a-GaZnO (Ga:Zn = 2:1), Zn atom (neighbours O at 1.89, 1.96, 1.98 and 2.05 Å; nearest metal Ga at 2.98 Å; 2.34 Å from the defect) at interstitial H (charge +1; as a hydroxyl; nearest metals Zn at 2.3 Å, Ga at 2.4 Å, Zn at 2.5 Å, Ga at 2.7 Å and Ga at 3.2 Å) by DFT-r2SCAN (remark: such values missed their lab check; a learned potential made the glass; includes a lasting rearrangement of the glass; the sign means little, as η is near 1) -> ⁶⁷Zn NQCC (C_Q) 23.8 MHz, EFG asymmetry parameter η 0.98
amorphous In-Ga-Zn oxide (In:Ga:Zn = 1:3:2), Zn atom (bonded to 4 O at 1.93 to 2.15 Å), defect-free, quenched sample 6 by r²SCAN with semicore states (remark: such values missed their lab check; a learned potential made the glass) -> ⁶⁷Zn NQCC (C_Q) -28.5 MHz
amorphous InGaZnO_x (In/Ga/Zn molar ratio 3/1/2), Zn atom (bonded to 5 O; 3.74 Å from the defect) at an O vacancy (charge 0; the missing O was bonded to 4 In; nearest metals In at 2.0 Å, In at 2.1 Å, In at 2.2 Å, In at 2.6 Å and Ga at 3.5 Å) by HSE06 on r²SCAN geometries (remark: such values missed their lab check; a learned potential made the glass; includes a lasting rearrangement of the glass) -> ⁶⁷Zn NQCC (C_Q) 17.6 MHz
amorphous InGaZnO_x (In/Ga/Zn molar ratio 2/3/1), Zn atom (bonded to 4 O; 3.07 Å from the defect) at an O vacancy (charge 0; the missing O was bonded to 2 In and 1 Ga; nearest metals Ga at 1.5 Å, In at 1.7 Å, In at 2.5 Å, Ga at 2.8 Å and Zn at 3.1 Å) by HSE06 on r²SCAN geometries (remark: such values missed their lab check; a learned potential made the glass) -> ⁶⁷Zn NQCC (C_Q) -22.0 MHz
amorphous InGaZnO_x (In/Ga/Zn molar ratio 3/2/1), Zn atom (bonded to 4 O; to 5 O without the defect; 2.17 Å from the defect) at an O vacancy (charge +2; the missing O was bonded to 2 In, 1 Ga and 1 Zn; nearest metals Ga at 2.0 Å, In at 2.1 Å, Zn at 2.2 Å, In at 2.2 Å and In at 3.4 Å) by HSE06 on r²SCAN geometries (remark: such values missed their lab check; a learned potential made the glass) -> ⁶⁷Zn NQCC (C_Q) 14.4 MHz
a-InZnO (In:Zn = 1:3), Zn atom (bonded to 4 O at 1.95 to 1.99 Å), quenched structure 6, no defects by LAK on r²SCAN geometries (remark: such values missed their lab check; a learned potential made the glass; the sign means little, as η is near 1) -> ⁶⁷Zn NQCC (C_Q) 12.1 MHz
a-GaZnO (Ga:Zn = 5:1), Zn atom (bonded to 5 O; 3.90 Å from the defect) at an O vacancy (charge +2; the missing O was bonded to 3 Ga; nearest metals Ga at 2.6 Å, Ga at 2.7 Å, Ga at 2.8 Å, Ga at 3.0 Å and Ga at 3.4 Å) by LAK on r²SCAN geometries (remark: such values missed their lab check; a learned potential made the glass) -> ⁶⁷Zn NQCC (C_Q) -20.4 MHz
amorphous In-Ga-Zn oxide (In:Ga:Zn = 1:3:6), Zn atom (bonded to 4 O; 3.18 Å from the defect) at an O vacancy (charge +2; the missing O was bonded to 1 Ga and 3 Zn; nearest metals Zn at 2.0 Å, Zn at 2.0 Å, Ga at 2.2 Å, Zn at 2.8 Å and Ga at 3.0 Å) by LAK on r²SCAN geometries (remark: such values missed their lab check; a learned potential made the glass; includes a lasting rearrangement of the glass) -> ⁶⁷Zn NQCC (C_Q) -19.2 MHz
a-GaZnO (Ga:Zn = 1:5), Zn atom (bonded to 4 O at 1.98 to 2.12 Å), quenched structure 3, no defects by r²SCAN with semicore states (remark: such values missed their lab check; a learned potential made the glass) -> ⁶⁷Zn NQCC (C_Q) -23.2 MHz
a-InZnO (In:Zn = 1:5), Zn atom (bonded to 4 O; 3.36 Å from the defect) at interstitial H (charge -1; as H on metal; nearest metals Zn at 1.7 Å, Zn at 1.7 Å, Zn at 1.9 Å, Zn at 3.1 Å and Zn at 3.2 Å) by DFT-r2SCAN (remark: such values missed their lab check; a learned potential made the glass; usually not the lowest form at this charge) -> ⁶⁷Zn NQCC (C_Q) 32.4 MHz, EFG asymmetry parameter η 0.37
a-GaZnO (Ga:Zn = 1:2), Zn atom (bonded to 3 O; to 4 O without the defect; 1.95 Å from the defect) at an O vacancy (charge 0; the missing O was bonded to 1 Ga and 3 Zn; nearest metals Zn at 1.4 Å, Ga at 1.7 Å, Zn at 1.9 Å, Zn at 2.4 Å and Zn at 3.4 Å) by DFT-r2SCAN (remark: such values missed their lab check; a learned potential made the glass) -> ⁶⁷Zn NQCC (C_Q) 21.2 MHz, EFG asymmetry parameter η 0.79
amorphous Ga-Zn oxide (Ga:Zn = 1:1), Zn atom (neighbours O at 2.07, 2.10, 2.10 and 2.27 Å; H at 1.66 Å; nearest metal Ga at 3.04 Å; 1.66 Å from the defect) at interstitial H (charge -1; as H on metal; nearest metals Zn at 1.7 Å, Zn at 1.7 Å, Ga at 3.1 Å, Ga at 3.2 Å and Ga at 3.4 Å) by LAK on r²SCAN geometries (remark: such values missed their lab check; a learned potential made the glass; usually not the lowest form at this charge) -> ⁶⁷Zn NQCC (C_Q) -13.1 MHz, EFG asymmetry parameter η 0.39
amorphous InGaZnO4, Zn atom (neighbours O at 1.90, 1.94 and 2.14 Å; H at 1.62 Å; nearest metal Ga at 3.05 Å; 1.62 Å from the defect) at interstitial H (charge -1; as H on metal; nearest metals Zn at 1.6 Å, In at 1.9 Å, Zn at 2.5 Å, Ga at 3.5 Å and Ga at 3.5 Å) by HSE06 on r²SCAN geometries (remark: such values missed their lab check; a learned potential made the glass; usually not the lowest form at this charge) -> ⁶⁷Zn NQCC (C_Q) 29.3 MHz, EFG asymmetry parameter η 0.61
amorphous InGaZnO_x (In/Ga/Zn molar ratio 1/2/1), Zn atom (bonded to 4 O at 1.94 to 2.03 Å), quenched structure 5, no defects by LAK on r²SCAN geometries (remark: such values missed their lab check; a learned potential made the glass) -> ⁶⁷Zn NQCC (C_Q) 16.8 MHz
amorphous In-Ga-Zn oxide (In:Ga:Zn = 2:1:3), Zn atom (bonded to 4 O; 2.85 Å from the defect) at an O vacancy holding two H (charge 0; as two H on metals; the missing O was bonded to 4 In; nearest metals In at 2.2 Å, In at 2.3 Å, In at 2.4 Å, In at 2.8 Å and Zn at 3.0 Å) by DFT-r2SCAN (remark: such values missed their lab check; a learned potential made the glass) -> ⁶⁷Zn NQCC (C_Q) 12.8 MHz, EFG asymmetry parameter η 0.41
a-InZnO (In:Zn = 2:1), Zn atom (bonded to 4 O; 3.18 Å from the defect) at interstitial H (charge -1; as a hydroxyl; nearest metals Zn at 2.3 Å, Zn at 2.4 Å, Zn at 2.7 Å, In at 2.7 Å and In at 3.0 Å) by DFT-r2SCAN (remark: such values missed their lab check; a learned potential made the glass; it may ionize in a larger cell; metals trap two of the electrons, and in HSE06 such forms are almost never as stable as charge +1) -> ⁶⁷Zn NQCC (C_Q) 13.0 MHz, EFG asymmetry parameter η 0.79
amorphous InGaZnO_x (In/Ga/Zn molar ratio 10/1/1), Zn atom (bonded to 4 O; 3.60 Å from the defect) at an O vacancy holding one H (charge -1; as H on metal; the missing O was bonded to 4 In; nearest metals In at 2.0 Å, In at 2.5 Å, In at 2.5 Å, Ga at 2.7 Å and In at 3.2 Å) by HSE06 on r²SCAN geometries (remark: such values missed their lab check; a learned potential made the glass; it may ionize in a larger cell; metals trap two of the electrons, and in HSE06 such forms are almost never as stable as charge +1; includes a lasting rearrangement of the glass) -> ⁶⁷Zn NQCC (C_Q) -16.6 MHz
amorphous In-Zn oxide (In:Zn = 1:2), Zn atom (bonded to 5 O at 1.99 to 2.22 Å), defect-free, quenched sample 3 by LAK on r²SCAN geometries (remark: such values missed their lab check; a learned potential made the glass; the sign means little, as η is near 1) -> ⁶⁷Zn NQCC (C_Q) -17.1 MHz
a-InZnO (In:Zn = 1:1), Zn atom (bonded to 4 O; 2.53 Å from the defect) at interstitial H (charge +1; as a hydroxyl; nearest metals Zn at 2.5 Å, Zn at 2.5 Å, In at 2.6 Å, Zn at 2.9 Å and Zn at 2.9 Å) by LAK on r²SCAN geometries (remark: such values missed their lab check; a learned potential made the glass) -> ⁶⁷Zn NQCC (C_Q) -23.6 MHz
amorphous InGaZnO_x (In/Ga/Zn molar ratio 2/1/2), Zn atom (bonded to 4 O; 3.92 Å from the defect) at interstitial H (charge -1; as a hydroxyl; nearest metals Zn at 2.4 Å, In at 2.5 Å, Zn at 2.6 Å, Zn at 3.0 Å and In at 3.0 Å) by HSE06 on r²SCAN geometries (remark: such values missed their lab check; a learned potential made the glass; it may ionize in a larger cell; metals trap two of the electrons, and in HSE06 such forms are almost never as stable as charge +1; includes a lasting rearrangement of the glass) -> ⁶⁷Zn NQCC (C_Q) 39.4 MHz
amorphous In-Ga-Zn oxide (In:Ga:Zn = 1:1:2), Zn atom (bonded to 5 O; 3.22 Å from the defect) at an O vacancy holding one H (charge +1; as H on metal; the missing O was bonded to 2 Ga and 1 Zn; nearest metals Ga at 1.8 Å, Zn at 2.2 Å, Ga at 2.9 Å, Zn at 3.1 Å and Zn at 3.2 Å) by DFT-r2SCAN (remark: such values missed their lab check; a learned potential made the glass; includes a lasting rearrangement of the glass) -> ⁶⁷Zn NQCC (C_Q) -27.7 MHz, EFG asymmetry parameter η 0.89
amorphous InGaZnO_x (In/Ga/Zn molar ratio 1/4/1), Zn atom (bonded to 4 O at 1.89 to 2.15 Å), quenched structure 5, no defects by r²SCAN with semicore states (remark: such values missed their lab check; a learned potential made the glass) -> ⁶⁷Zn NQCC (C_Q) -30.3 MHz
amorphous InGaZnO_x (In/Ga/Zn molar ratio 4/1/1), Zn atom (bonded to 4 O at 1.86 to 2.06 Å), quenched structure 7, no defects by r²SCAN with semicore states (remark: such values missed their lab check; a learned potential made the glass) -> ⁶⁷Zn NQCC (C_Q) -22.6 MHz
amorphous In-Ga-Zn oxide (In:Ga:Zn = 1:1:4), Zn atom (bonded to 3 O; to 4 O without the defect; 1.58 Å from the defect) at an O vacancy (charge 0; the missing O was bonded to 1 In and 3 Zn; nearest metals Zn at 1.5 Å, Zn at 1.6 Å, Zn at 1.6 Å, In at 2.4 Å and Zn at 3.6 Å) by HSE06 on r²SCAN geometries (remark: such values missed their lab check; a learned potential made the glass) -> ⁶⁷Zn NQCC (C_Q) -17.5 MHz
amorphous InGaZnO_x (In/Ga/Zn molar ratio 3/1/1), Zn atom (neighbours O at 1.85, 1.86, 2.06 and 2.41 Å; nearest metal In at 2.87 Å; 2.63 Å from the defect) at an O vacancy (charge +2; the missing O was bonded to 2 In and 2 Zn; nearest metals Zn at 2.2 Å, In at 2.5 Å, Zn at 2.6 Å, In at 2.7 Å and Zn at 3.6 Å) by HSE06 on r²SCAN geometries (remark: such values missed their lab check; a learned potential made the glass; the sign means little, as η is near 1) -> ⁶⁷Zn NQCC (C_Q) -47.5 MHz, EFG asymmetry parameter η 0.91
amorphous In-Ga-Zn oxide (In:Ga:Zn = 5:1:3), Zn atom (bonded to 5 O at 1.97 to 2.27 Å), defect-free, quenched sample 6 by LAK on r²SCAN geometries (remark: such values missed their lab check; a learned potential made the glass; the sign means little, as η is near 1) -> ⁶⁷Zn NQCC (C_Q) 18.8 MHz